Computed values

* baddeleyite-type hafnium dioxide, substitutional scandium on the hafnium site (Sc_Hf), charge -1: r²SCAN nearest-neighbor Sc–O distance (2 O atoms) 2.06 Å, force constant k of the Sc–O stretch (2 nearest O atoms) 4.3 eV/Å², 3rd shortest Sc–O interatomic distance 2.16 Å, spring constant for stretching between scandium and the 3rd closest oxygen atom 2.1 eV/Å², Sc–O distance (4th nearest O atom) 2.18 Å, bond-stretching force constant k between Sc and its 4th closest O atom 1.8 eV/Å²